DFT results

Ga vacancy point defect near the junction of GaN(0001) and Al₀.₅Ga₀.₅N lattice-coherent with it in the plane, in GaN, 6.2 Å from interface 1 (GaN (0001), Ga face, against Al₀.₅Ga₀.₅N), 4 N neighbours; HSE06 hybrid DFT (remark: one site in one model; this method missed its lab check); ET,vert(-1→-2) − EV(GaN): 2.42 eV; lattice relaxation energy following the vertical -1 → -2 transition: 0.61 eV; ET,vert(-2→-1) − EV(GaN): 1.28 eV; lattice relaxation energy following the vertical -2 → -1 transition: 0.54 eV; offset ΔQ of the potential energy minima in the configuration coordinate diagram, -1/-2: 1.8 amu^½ Å
N-vacancy defect near the interface between SiO₂ and GaN(11̄00), distance from interface 1 into GaN = 1.7 Å, 4 bonds to Ga; HSE06 hybrid DFT (remark: one site in one model; the defect moves or rebonds away from this site; includes a wider rearrangement of the stack; its rebonding leaves an atom further out short of a bond; this method missed its lab check; includes rebonding); ET,vert(+3→+2) − EV(GaN): 2.32 eV; lattice relaxation energy following the vertical +3 → +2 transition: 2.28 eV; offset ΔQ of the potential energy minima in the configuration coordinate diagram, +3/+2: 11.8 amu^½ Å